Computed values

PET-OMat-S (machine-learned potential) predicts that BiSbS3 (Cm, #8) (remark: doubtful: it includes the strain energy of another functional's geometry) has a formation energy from the elements of -0.22 eV/atom. SevenNet-0+D3(BJ) (machine-learned potential) predicts that substitutional I in selenium (P3121, #152) (1 of 27 replaced) has an energy of substitution of -0.24 eV. rSCAN gives a neutral Te-on-Sb antisite (site 2 of 4) in Sb4Se3Te3 (P1) (30-atom cell) a computed HOMO-LUMO gap of 0.000 eV. PET-OMat-S (machine-learned potential) gives SnSiC2 (R3m) a volume of 13.4 Å³ per atom.